First-principles data

a free-standing (11-20) film of 6 cation layers cut from α (corundum, R-3c) Al2O3, indexed on a 4.8 × 4.8 × 13.0 Å cell, with 2 × (O replaced by NH) on each face per 36 Å² cell by r²SCAN+rVV10 (remark: not checked against measurements) -> mean surface M–(μ_4-O) bond distance 1.95 Å, mean net Bader charge of surface O coordinated to 4 metal atoms -1.69 e
free-standing (0001) film of 4 cation layers cut from hexagonal (P-3m1) La2O3, indexing cell 3.9 × 3.9 × 6.1 Å, surface cell 2×2, H2O coverage per face: 5 per 53 Å² by r²SCAN+rVV10 (remark: not checked against measurements; the film left that phase as it relaxed, and what it became depends on the search; the phase may yet survive in DFT) -> mean surface M–(μ_4-O) bond distance 2.50 Å, mean net Bader charge of surface O coordinated to 4 metal atoms -1.37 e, ⟨dM–OH⟩ for surface μ_2-OH 2.52 Å, average Bader charge of surface OH bonded to 2 cations -0.76 e, ⟨dM–OH⟩ for surface μ_3-OH 2.50 Å, average Bader charge of surface OH bonded to 3 cations -0.74 e
Pca2_1 HfO2 (001) slab in vacuum (6 cation layers), polar axis: c, cell area: 26 Å², H2O uptake: 2 per face per cell, face labels: as-cut polarization by r²SCAN+rVV10 (remark: not checked against measurements; the film left that phase as it relaxed, and what it became depends on the search) -> average M–O_4c bond length on the negative polar face 2.17 Å, average net Bader charge of O with 4 cation neighbors at the P− surface -1.35 e, mean bond distance of OH with 1 neighboring cation at the surface with negative polarization charge 2.07 Å, average Bader charge qB of OH attached to 1 cation on the negatively polarised face -0.66 e, avg. OH–cation bond length (CN 2, negative polar face) 2.08 Å, Bader charge averaged over OH species bonded to 2 cations at the surface with negative bound charge -0.66 e
Pca2_1 ZrO2 (111) slab in vacuum (5 cation layers), polar axis: c, substitution: 3 O → 2 N, substitutions per face per cell: 1, cell area: 46 Å² by r²SCAN+rVV10 (remark: not checked against measurements; it may have no barrier to the lower form; only metastable) -> average M–O_4c bond length on the negative polar face 2.26 Å, average net Bader charge of O with 4 cation neighbors at the P− surface -1.37 e